Calculated properties

Formula; Case; Functional; Remark; Result
amorphous InGaZnO4 with 6.9 OH per nm²; band of the O-H stretch of OH bonded to Ga and In (one mode per cell) at the reacting site after the step O-HfCl3* + H2O → O-HfCl2(OH)* + HCl (earlier: HfCl4 binds at O-H and loses Cl as HCl), 1.2 nm² cell; DFT (PBEsol); "not checked against measurements; one small patch, and a learned potential made the glass; other bonds also changed, which the equation doesn't show; the product may have lower forms; rough, from few k-points"; infrared intensity (per cell, summed over both in-plane directions) 150 km/mol
β-Si3N4(0001) with 6.0 NH2 and 6.0 NH per nm²; "band of the bend of NH bonded to two Si (mixed with the antisymmetric Si-N stretch of NH bonded to two Si; the lower in wavenumber of 2 such; one mode per cell) at the reacting site after the step Ru(chd)(CO)3 → Ru(chd)(CO)2* + CO (chd = 1,3-cyclohexadiene), 1.5 nm² cell"; r2SCAN+rVV10; "not checked against measurements; the product may have lower forms"; infrared intensity (per cell, field normal to the surface) 13 km/mol
OH-terminated α-cristobalite SiO2(101) with 4.9 single Si-OH groups per nm²; band of the Ge-O stretch of OH bonded to Ge (one mode per cell) at the reacting site before the step Ge-O-H* + Hf(NMe2)4 → Ge-O-Hf(NMe2)3* + HNMe2 (earlier: GeCl4 binds at O-H and loses Cl as HCl, then H2O replaces the grafted group's Cl with OH, releasing HCl (three times)), 1.6 nm² cell; DFT (PBEsol); not checked against measurements; infrared intensity (per cell, field normal to the surface) 0.2 km/mol
Si(100)-2×1 saturated with one NH2 and one H per dimer (NH2 groups aligned on one side of the row); band of the twist of NH2 bonded to Hf and Si (one mode per cell) at the reacting site after the step N-H* + Hf(NEtMe)4 → N-Hf(NEtMe)3* + HNEtMe, 1.2 nm² cell; r2SCAN+rVV10; "not checked against measurements; the product may have lower forms"; infrared intensity (per cell, field normal to the surface) 0.1 km/mol
clean Ru(0001) surface; "band of the bend of CH bonded to two C and Ru (mixed with the C-C stretch of CH bonded to two C and Ru; the highest in wavenumber of 7 such; one mode per cell) at the reacting site after the step aniline → NHPh* + H* (aniline dissociates at a bond to H), 1.0 nm² cell"; rev-vdW-DF2; "not checked against measurements; the product may have lower forms"; infrared intensity (per cell, field normal to the surface) 0.3 km/mol
OH-covered monoclinic HfO2(-111) (2.3 terminal OH nm⁻², 2.3 bridging OH nm⁻²); "band of the skeletal bend at Mo bonded to three Cl and three O (mixed with the skeletal bend at Hf bonded to Cl and six O; one mode per cell) at the reacting site after the step O-H* + MoOCl4 → O-MoOCl3* + HCl, 1.3 nm² cell"; rev-vdW-DF2; "not checked against measurements; other bonds also changed, which the equation doesn't show; the product may have lower forms"; infrared intensity (per cell, field normal to the surface) 0.8 km/mol